## V2HfSi [Fm-3m, cubic], neutral vacancy on the vanadium sublattice, 32-atom host supercell
PBEsol results
remark: doubtful: the average over energy may be far from the value at the Fermi level itself, and can even change the other way
density of states N(E) averaged over approximately EF ± 0.4 eV: 1.187 states/eV per atom